Computed values

Compound	Symmetry	Method	Remark	Density of states within about 0.2 eV of the Fermi energy [states/eV per atom]
Heusler TaRu2Al	-	DFT (LDA)	doubtful	0.041
Zr3Ag3Hg2	Pmm2	AM05	-	0.615